First-principles data

According to PBEsol, AlInN2 (Cm) (+1.6% equibiaxial strain in (001), other strain components zero) has a mean distance to the nearest neighbour of 1.977 Å, a shortest distance from Al to its first shell of neighbours of 1.863 Å and a longest distance from Al to its first shell of neighbours of 2.019 Å.
According to PBEsol, GeBiInSe4 (I-4m2) (at 2 GPa) (remark: doubtful) has a density of states within about 0.2 eV of the Fermi level of 0.140 states/eV per atom.
At the rigid-ion Morse (force field) level, Zr2CaBaO6 (Pmm2) shows a volume of 14.5 Å³ per atom.
At the r2SCAN level, WMoCO (P3m1) (at the lattice parameters of TaWCO) shows a density of states within about 0.2 eV of the Fermi level of 0.390 states/eV per atom and a mean Fermi velocity of 2.599 10⁵ m/s.
At the HSE06 level, HfTi2VO8 (P2) (+0.8% biaxial strain in the (010) plane) shows a largest spin moment on one atom of 0.774 μB.
At the MACE-MPA-0 (machine-learned potential) level, MgCd5O6 (Cm) shows a volume of 16.1 Å³ per atom.
According to LDA, InGaB2N4 (Cm) (remark: doubtful: it includes the strain energy of another functional's geometry) has a formation energy of -0.47 eV per atom.
According to PET-OMat-S (machine-learned potential), Al5GaP3Sb3 (Cm) (remark: without LO-TO splitting) has a highest zone-center phonon of 406 cm⁻¹.
At the r2SCAN level, Cd2SeTe (P3m1) shows an elastic constant C33 of 74.65 GPa, an elastic constant C44 of 11.76 GPa, a Poisson's ratio (Hill average) of 0.358, a longitudinal speed of sound in a polycrystal of 3.373 km/s, a transverse speed of sound in a polycrystal of 1.588 km/s and an elastic Debye temperature of 167.6 K.
At the PBEsol level, Ni9PtFeMn (Amm2) ((001) plane strained biaxially by +1.2%) shows a volume of 11.2 Å³ per atom.
According to PBEsol, a freestanding sheet of BiSbSe3 has a lattice constant a of 4.049 Å, a mean distance to the nearest neighbour of 2.844 Å, a height between the outermost atoms of 6.917 Å, a shortest distance from Se to its first shell of neighbours of 2.788 Å and a longest distance from Se to its first shell of neighbours of 3.047 Å.
According to MACE-MPA-0+D3(BJ) (machine-learned potential), PbSiAs2 (R3m) ((0001) plane strained biaxially by -0.75%) has an energy relative to the unstrained cell of 0.368 meV/atom and a mean in-plane stress, positive in tension of -0.287 GPa.
According to PBEsol, Fe3InO6 (R3) ((0001) plane strained biaxially by +3%) has a largest spin moment on one atom of 3.793 μB and a mean in-plane stress, positive in tension of 9.530 GPa.
According to PBE, AlGaCu2O4 (P-3m1) ((0001) plane strained biaxially by +1%) has a theoretical smallest direct gap of 1.898 eV.
At the PBE level, Hf5CN4 (R-3m) ((0001) plane strained biaxially by +1.5%) shows a lattice constant a of 3.273 Å, a lattice constant c of 39.04 Å, a density of 13.21 g/cm³, a mean distance to the nearest neighbour of 2.282 Å, a shortest distance from Hf to its first shell of neighbours of 2.274 Å and a longest distance from Hf to its first shell of neighbours of 2.337 Å.
At the rSCAN level, rhombohedral GeTe shows a hole mass (harmonic mean over directions) of 0.220 m_e. Measurements on GeTe (R3m) find a hole mass of 0.3 m_e (2e+20 carriers per cm³, density-of-states).
According to PW91, Au2In (P63/mmc) (remark: without LO-TO splitting) has a highest zone-center phonon of 149 cm⁻¹.
According to PBE, AlYO3 (R32) (remark: doubtful: it includes the strain energy of another functional's geometry) has a formation energy of -3.08 eV per atom. As measured, AlYO3 (perovskite, Pnma) has a formation enthalpy of -1813.4 kJ/mol (298 K).
At the GFN1-xTB (tight binding) level, GaInN2 (P3m1) (-3% uniaxial strain parallel to [1-100]) shows an energy relative to the unstrained cell of 4.452 meV/atom and a uniaxial stress, positive in tension of -3.185 GPa.
According to PBEsol, Sn2Fe2Ho (I4/mmm) has a magnetic moment of 1.68 μB per atom.
At the PBE+D3 level, In2SeS (P-6m2) shows a volume of 28.6 Å³ per atom.
At the PBE+D3(BJ) level, PtHfSSe3 (P3m1) shows a lattice constant a of 3.690 Å, a lattice constant c of 11.19 Å, a density of 8.091 g/cm³ and a mean distance to the nearest neighbour of 2.548 Å.
At the r2SCAN level, VSiC2 (P3m1) shows a density of 3.941 g/cm³, a mean distance to the nearest neighbour of 1.900 Å, a lattice constant a of 3.110 Å, a lattice constant c of 10.37 Å and a mean distance from the V site to its 4 nearest neighbours of 1.942 Å.
At the PW91 level, BiSb (R3m) shows a volume of 34.4 Å³ per atom.